Simulation summary

ΔSCF r2SCAN with transition dipole from the orbitals run on NV⁻ center in diamond finished: τ_rad = 21.1 ns